Calculated properties

| formula | system | method | remark | height above the sheet's mid-plane [Å] |
|---|---|---|---|---|
| one Zr atom on free-standing monolayer 1H-MoTe2 with one Te vacancy in the upper face | where it lands from below | r2SCAN+rVV10 | this method missed its lab check | -3.49 |